Computed values

crystal & case & method & mean length of its W-W bonds to the surface (before the kick) [Å] & mean length of its W-H bonds to the surface (before the kick) [Å] & W-H bond length within the group (before the kick) [Å] & total Bader charge of the group (before the kick) [e] & Bader charge of the kicked W (before the kick) [e] & mean Bader charge of the H bonded to it (before the kick) [e] \\
\hline
initially bare W(110), then modified (added H: 28.3 per nm²) & recoil ejection of WH from the surface, kick along the outward normal to the group WH as a whole, which has 10 W-W and 4 W-H bonds to the surface and whose W lies 1.73 Å below the highest atom, 0.85 nm² cell at 0 K & r²SCAN & 2.95 & 1.87 & 1.73 & 0.38 & 0.55 & -0.24 \\